Calculated properties

1. O penetration into Ru(10-11), weakest-bound atom of a 10.6 atoms/nm² O adlayer (7 per supercell), from its preferred adsorption site to its preferred subsurface site in the top 2.15 Å, others still adsorbed: rev-vdW-DF2 (remark: not checked against measurements) overall barrier (without zero-point energy) 2.61 eV, zero-point correction to the barrier 0 eV, rate prefactor (300 °C) 3.9e+12 s⁻¹
2. amorphous In-Ga-Zn oxide (In:Ga:Zn = 1:1:2), O atom (neighbours Ga at 1.81 Å (which has 4 O), Ga at 2.01 Å (4 O), In at 2.11 Å (4 O); 2.4 Å from the defect) at interstitial H (charge -1; as H on metal; nearest metals Ga at 1.6 Å, In at 2.2 Å, Zn at 2.6 Å, Zn at 2.7 Å and Ga at 3.6 Å): LAK ΔSCF on r2SCAN geometries (remark: not checked against measurements; a learned potential made the glass; usually not the lowest form at this charge; includes a lasting rearrangement of the glass; without the cell's charged background, about 0.2 eV higher per unit of positive charge) core-level O 1s binding-energy shift (relative to its element's mean in the defect-free film) 0.04 eV